At the HSE06 ΔSCF on r²SCAN geometries level, a substitutional Bi dopant next to a substitutional Bi dopant in elemental silicon (Si) (charge 0, atom: Bi with 6 Si at 2.59 to 3.16 Å and 1 Bi at 3.19 Å, part of the defect) (remark: such values missed their lab check, which had only other elements; one k-point can split like atoms by about 0.3 eV; the frozen core may make Bi's shifts too large) shows a Bi 4f binding energy minus that of bismuth substituting for silicon in charge state +1 of -0.97 eV.